## ordered PbS<sub>0.2</sub>Te<sub>0.8</sub> in R-3m, no. 166, biaxially strained by +2.25% in the (11-20) plane, cell otherwise fixed
r²SCAN results
average electron effective mass: 0.16 m0